First-principles data

Crystal & Symmetry & System & Functional & Remark & Result & expt. \\
\hline
matlockite-type BaFBr & P4/nmm & - & PBE+D3 & - & directionally averaged hole effective mass (harmonic mean) 1.127 mₑ & - \\
γ-CuI & F-43m & -2% biaxial strain in the (111) plane & RPBE+U & - & directionally averaged hole effective mass (harmonic mean) 0.524 mₑ; energy relative to the unstrained structure 4.656 meV/atom; average in-plane stress (tensile positive) -1.192 GPa & unstrained CuI (F-43m): hole mass = 1.4 m_e (from emission band temperature shift, exciton-electron collision emission) \\
Li2SrNb2O7 & Cmcm & -1% uniaxial strain along [010] & DFT (PBEsol) & doubtful & directionally averaged hole effective mass (harmonic mean) 2.574 mₑ & - \\
CsI$_{3}$Pb & #140 & under uniaxial strain of +3.6% in the [100] direction & rSCAN & - & directionally averaged hole effective mass (harmonic mean) 0.208 mₑ & - \\
InN$_{2}$Sc & #65 & - & rev-vdW-DF2 & doubtful & directionally averaged hole effective mass (harmonic mean) 0.741 mₑ & - \\
15R-CSi & - & - & GFN1-xTB (tight binding) & - & directionally averaged hole effective mass (harmonic mean) 1.035 mₑ & CSi (6H, P63mc): hole mass = 1 m_e (single overall value) \\
Sc2InAlN4 & R-3m & +2.4% biaxial strain in the (0001) plane, other dimensions held & DFT (PBEsol) & - & directionally averaged hole effective mass (harmonic mean) 0.643 mₑ; average in-plane stress (tensile positive) 11.63 GPa & - \\
Au$_{2}$In$_{2}$O$_{3}$S$_{3}$ & #5 & - & DFT (PBEsol) & - & directionally averaged hole effective mass (harmonic mean) 0.783 mₑ & - \\
Ga$_{2}$InLuO$_{6}$ & #164 & - & DFT (PBEsol) & doubtful & directionally averaged hole effective mass (harmonic mean) 1.991 mₑ & - \\
AlO$_{3}$Sc & #161 & - & DFT (r2SCAN) & - & directionally averaged hole effective mass (harmonic mean) 1.112 mₑ & - \\
Sn2GeSi5 & Cmm2 & - & DFT (r2SCAN) & - & directionally averaged hole effective mass (harmonic mean) 0.158 mₑ & - \\
CdSe$_{2}$Te$_{2}$Zn$_{3}$ & #6 & at a pressure of 1 GPa & DFT (LDA) & doubtful & directionally averaged hole effective mass (harmonic mean) 0.438 mₑ & - \\
F$_{4}$Si & #139 & at a pressure of 2 GPa & r2SCAN+D3(BJ) & - & directionally averaged hole effective mass (harmonic mean) 2.155 mₑ & - \\
InN$_{2}$Y & #166 & cell parameters taken from ScInN$_{2}$ & DFT (PBE) & - & directionally averaged hole effective mass (harmonic mean) 0.413 mₑ & - \\
Ga$_{5}$In$_{2}$P$_{7}$ & #160 & +1.5% (0001) biaxial strain & DFT (PBE) & - & directionally averaged hole effective mass (harmonic mean) 0.186 mₑ; energy relative to the unstrained structure 4.583 meV/atom; average in-plane stress (tensile positive) 2.222 GPa & - \\
GeMgO$_{6}$Sc$_{2}$ & #14 & at a pressure of 10 GPa & DFT (r2SCAN) & - & directionally averaged hole effective mass (harmonic mean) 1.242 mₑ & - \\
Cd$_{3}$STe$_{5}$Zn$_{3}$ & #8 & -1.5% biaxial strain parallel to (001), zero out-of-plane strain & DFT (PBEsol) & - & directionally averaged hole effective mass (harmonic mean) 0.194 mₑ; average in-plane stress (tensile positive) -1.769 GPa & - \\
AlAs$_{2}$In$_{3}$Sb$_{2}$ & #5 & - & DFT (r2SCAN) & - & directionally averaged hole effective mass (harmonic mean) 0.084 mₑ & - \\
CdMg$_{2}$S$_{3}$SeZn & #8 & - & DFT (PBEsol) & - & directionally averaged hole effective mass (harmonic mean) 0.480 mₑ & - \\
B2NP & R3m & - & DFT (r2SCAN) & - & directionally averaged hole effective mass (harmonic mean) 0.289 mₑ & - \\
PbSi5N8 & Pm & - & GFN1-xTB (tight binding) & doubtful & directionally averaged hole effective mass (harmonic mean) 2.066 mₑ & - \\
natrite (CNa$_{2}$O$_{3}$) & - & - & DFT (PBEsol) & doubtful & directionally averaged hole effective mass (harmonic mean) 2.952 mₑ & - \\
Br$_{3}$ClRb$_{4}$ & #229 & - & WC & - & directionally averaged hole effective mass (harmonic mean) 1.073 mₑ & - \\
BaSrZr2O6 & Amm2 & - & BLYP & - & directionally averaged hole effective mass (harmonic mean) 1.352 mₑ & - \\